First-principles data

* CH3CHCH2* → CH2CHCH2* + H* on Rh(100): RPBE//rev-vdW-DF2 forward activation barrier from the adsorbed reactant 0.31 eV, E_TS relative to the gas-phase reactant -0.10 eV
* 4H-CSi (P63mc), boron incorporated on the carbon sublattice paired with interstitial hydrogen, k configuration on the C sublattice, M(q = -1) = 1 μ_B, M(q = -2) = 0 μ_B: r2SCAN (remark: one charge is never the lowest (negative U); the pair isn't bound at some charges; one vibration describes it poorly; from an extrapolated curve; such barriers missed their lab check, and real ones can be far lower) Marcus electron-capture barrier, q = -1 0.08 eV